Computed values

SnS2 on ZnPS3 by r²SCAN+rVV10 => binding energy E_b 12.9 meV/Å^2, interlayer distance 3.42 Å, interface dipole 0.0163 eV
film of NbSe2(0001) on Si(110), coincidence cell 3 by r²SCAN+rVV10 => shortest interatomic distance across the interface 2.35 Å, interface dipole 1.15 eV
BaNiF6(11-20) on GeSe(100) by r²SCAN+rVV10 with HSE06 band edges => hole barrier from the film into the substrate -3.50 eV, electron barrier from the substrate into the film -0.855 eV
orthorhombic ZnGeN2 (space group Pna2_1, #33) by HSE06 hybrid DFT => calculated E_gap 3.25 eV [experiment: band gap 3.3 eV (approximate value)]